Computed values

Within hybrid DFT (HSE06), the hydrogen-boron pair (H<sub>i</sub>–B<sub>Mg</sub>) in magnesium oxide (Fm-3m) (charge +1, spin 1/2, about Cs symmetry, nucleus: Mg with 6 O at 2.03 to 2.12 Å and 1 B at 2.52 Å, 2.52 Å from the atom with the most spin, mean of 2 alike) (remark: this charge is never the stable one) is found to have a ²⁵Mg NQCC of -0.82 MHz, a Voronoi spin population of the atom of 0.003 electrons and an integrated s spin density inside the atomic PAW sphere of 0.001 electrons.